{"formula": "MgHfPt2", "sg": "Cmcm", "xc": "DFT (r2SCAN)", "magnitude of the Hf quadrupole coupling constant [MHz]": 810, "Hf NQR frequency ν_NQR (highest line) [MHz]": 168, "zz component of the Pt electric-field-gradient tensor in its principal axis system [×10²¹ V/m²]": -4.47, "EFG asymmetry parameter η at the Pt site": 0.33}
{"formula": "La3CoSiS7", "sg": "P63", "xc": "DFT (r2SCAN)", "magnetic transition temperature from mean-field theory (MFT) [K]": 108, "Curie–Weiss temperature [K]": -116}
{"formula": "strontium vanadate fluorapatite (Sr5V3O12F)", "case": "point defect H_{i}", "xc": "r2SCAN with HSE06 band edges", "remark": "further charges may be stable", "E_ZPL (hole capture, initial charge -1) [eV]": 4.13, "reorganization energy for hole capture by the q = -1 defect [eV]": 2.83, "emission maximum assuming radiative hole capture by a center of charge -1 [eV]": 1.30, "spectral width of the emission at T = 300 K (h⁺ capture, initial q = -1) [eV]": 0.93}
{"formula": "Rb2CrBr2Cl2", "sg": "Cmce", "xc": "r2SCAN+SOC", "chromium orbital moment m_orb for S ∥ c [Bohr magnetons]": -0.007, "orbital moment μL of Cr for b-axis magnetisation [Bohr magnetons]": -0.007}
{"formula": "Sr3In2P4", "sg": "Pnnm", "case": "C on P's site, site 4g at 0.24 0.57 0, in the growth that favours it most", "xc": "r2SCAN+rVV10 with HSE06 band edges", "charge-state +1 formation energy (EF at the VB maximum) [eV]": 3.10}
{"formula": "Fr3Rb2AuSb2", "sg": "R-3m", "xc": "r2SCAN+rVV10", "magnitude of the Au quadrupole coupling constant [MHz]": 676, "Au NQR frequency ν_NQR (highest line) [MHz]": 338}
{"formula": "EuPd2Si2", "sg": "I4/mmm", "xc": "r2SCAN+U", "Néel temperature TN [K]": 60, "magnetic transition temperature from mean-field theory (MFT) [K]": 71, "Curie–Weiss temperature [K]": -4.4, "bandwidth of the spin-wave dispersion [meV]": 6.0, "experiment": "Curie-Weiss temperature 3 K"}
{"formula": "Pd(001) on SiO2(001) (α-cristobalite structure)", "xc": "r2SCAN+rVV10 with HSE06 band edges", "n-type barrier height [eV]": 2.66, "experiment": "Pd on SiO2 (amorphous): Schottky barrier for electrons 4.2 eV (film)"}
{"formula": "ZnSnSbAs", "sg": "R3m", "xc": "r2SCAN+rVV10", "root mean square atomic displacement (As, ∥ c, 298 K) [Å]": 0.115, "As RMS displacement ⊥ c at 298 K [Å]": 0.108}
{"formula": "amorphous Ti0.8Si0.2O2 on monolayer MoS2", "xc": "r2SCAN with hybrid band edges", "remark": "a learned potential made the glass; this method failed its lab check", "electron tunneling barrier [eV]": 0.89}
{"formula": "CrRuRhGe", "sg": "F-43m", "xc": "r2SCAN+SOC", "orbital moment μL of Cr with magnetisation parallel to [1 −1 1] [Bohr magnetons]": 0.011, "orbital moment μL of Ru with magnetisation parallel to [1 −1 1] [Bohr magnetons]": 0.007, "orbital moment μL of Cr with magnetisation parallel to [110] [Bohr magnetons]": 0.012}
{"formula": "hexagonal CdS (11-20)/orthorhombic BiCuS2 (001) heterojunction", "xc": "r2SCAN+rVV10 with HSE06 band edges", "remark": "this method missed its lab check", "conduction band offset of the film with respect to the substrate [eV]": 0.35}
{"formula": "SrVTeO6", "sg": "P312", "xc": "DFT (r2SCAN)", "1D u_rms(Sr) at 0 K [Å]": 0.043, "1D u_rms(V) at 0 K [Å]": 0.040, "1D u_rms(Te) at 0 K [Å]": 0.032, "1D u_rms(O) at 0 K [Å]": 0.057}
{"formula": "Sr2Cu3Au", "sg": "Fmmm", "case": "197Au Mössbauer spectrum", "xc": "DFT (r2SCAN)", "ΔEQ(Au) [mm/s]": 2.49, "zz component of the Au electric-field-gradient tensor in its principal axis system [×10²¹ V/m²]": 23.5, "EFG asymmetry parameter η at the Au site": 0.01}
{"formula": "benitoite-type KMgP3O9", "case": "point defect K_{i}, at the defect's most favorable μ limit", "xc": "r2SCAN with HSE06 band edges", "remark": "further charges may be stable", "defect formation energy at mid-gap [eV]": 1.11}
{"formula": "film of Bi (0001) on Si3N4 (10−10) (α-silicon nitride type)", "xc": "r2SCAN+rVV10", "remark": "this method failed its lab check", "work of separation (WoS) [J/m2]": 0.44, "interfacial work of adhesion (bounded above by 2γ of the metal) [J/m2]": 0.44}
{"formula": "monoclinic HfO2", "sg": "P21/c", "case": "interstitial H next to interstitial O", "xc": "DFT (r2SCAN)", "pair binding energy (H_{i} (q = +1) + O_{i} (q = +2) ⇌ (H_{i}–O_{i}) (q = +3), positive = bound) [eV]": -0.25}
{"formula": "CuRhSnS4", "sg": "Imma", "case": "holes", "xc": "HSE06+SOC", "maximum power factor divided by relaxation time at 300 K with a Seebeck coefficient magnitude of at least 100 μV/K [×10¹⁰ W/(m K² s)]": 15}
{"formula": "YMgAu2Al2", "sg": "P-3m1", "case": "197Au Mössbauer spectrum", "xc": "DFT (r2SCAN)", "ΔEQ(Au) [mm/s]": 2.02, "zz component of the Au electric-field-gradient tensor in its principal axis system [×10²¹ V/m²]": 19.0, "EFG asymmetry parameter η at the Au site": 0.00}
{"formula": "C17H17O5P", "sg": "P21", "case": "point defect F_{O}, lattice site 2a (0.13 0.66 0.6), host decomposition products as atomic reservoirs", "xc": "r2SCAN+rVV10 with HSE06 band edges", "remark": "further charges may be stable", "defect formation energy at mid-gap [eV]": 0.01}
{"formula": "LaOsSi3", "sg": "I4mm", "xc": "DFT (r2SCAN)", "magnitude of the Os quadrupole coupling constant [MHz]": 130, "Os NQR frequency ν_NQR (highest line) [MHz]": 65.1}
{"formula": "amorphous Zn20Sn20O60", "case": "point defect Mn_{Sn}, site average", "xc": "hybrid DFT (HSE06)", "remark": "this method failed its lab check; a learned potential made the glass; often metastable", "(-1/-2) thermodynamic transition level above the valence band edge [eV]": 3.17, "(-1/-2) thermodynamic transition level below the conduction band edge [eV]": -0.67}
{"formula": "Cr3Co5", "sg": "Cmmm", "xc": "r2SCAN+SOC", "magnetic anisotropy energy density [MJ/m³]": 0.49, "magneto-crystalline anisotropy energy E_MCA [meV per magnetic atom]": 0.036, "μ₀H_a [T]": 2.1, "dimensionless magnetic hardness (κ)": 1.34, "theoretical limit of the magnetic energy product (BH)_max [kJ/m³]": 69}
{"formula": "Fe2PtAu", "sg": "P4/mmm", "case": "197Au Mössbauer spectrum", "xc": "DFT (r2SCAN)", "ΔEQ(Au) [mm/s]": 0.09, "zz component of the Au electric-field-gradient tensor in its principal axis system [×10²¹ V/m²]": 0.85, "EFG asymmetry parameter η at the Au site": 0.00}
{"formula": "Mn2Ni9Bi", "sg": "P4/mmm", "xc": "r2SCAN+SOC", "manganese orbital moment m_orb for S ∥ c [Bohr magnetons]": 0.011, "orbital magnetic moment of manganese with spins along the a axis [Bohr magnetons]": 0.016}
{"formula": "KV2O4(IO3)3", "sg": "Ima2", "case": "r²SCAN-relaxed geometry", "xc": "G₀W₀@r2SCAN, plus r2SCAN's shift by spin-orbit coupling", "theoretical band gap Eg [eV]": 3.09}
{"formula": "LaPtAu", "sg": "C2/m", "xc": "DFT (r2SCAN)", "zz component of the Au electric-field-gradient tensor in its principal axis system [×10²¹ V/m²]": 10.4, "EFG asymmetry parameter η at the Au site": 0.46, "magnitude of the Au quadrupole coupling constant [MHz]": 138, "Au NQR frequency ν_NQR (highest line) [MHz]": 71.5}
{"formula": "Sc3IrIn3Si2", "sg": "P-62m", "case": "193Ir Mössbauer spectrum", "xc": "DFT (r2SCAN)", "ΔEQ(Ir) [mm/s]": 0.79, "zz component of the Ir electric-field-gradient tensor in its principal axis system [×10²¹ V/m²]": 5.10, "EFG asymmetry parameter η at the Ir site": 0.00}
{"formula": "Cu2ZnSiTe2Se2", "sg": "Fmm2", "xc": "DFT (r2SCAN)", "u_rms(Se) along a at 298 K [Å]": 0.095, "square root of the b-axis mean-square displacement of Se at 298 K [Å]": 0.100, "root mean square atomic displacement (Se, ∥ c, 298 K) [Å]": 0.096}
{"formula": "FePd5Ga2", "sg": "Pbam", "xc": "r2SCAN+SOC", "magnetic anisotropy energy density [MJ/m³]": 0.056, "magneto-crystalline anisotropy energy E_MCA [meV per magnetic atom]": 0.040}
{"formula": "film of cubic Au (111) on orthorhombic InPO4 (011)", "xc": "r2SCAN+rVV10", "potential step due to the interface dipole [eV]": -1.09}
{"formula": "KIn3Cr2O8(OH)6", "sg": "R-3m", "xc": "DFT (r2SCAN)", "effective mass of the hole polaron [m₀]": 4.9}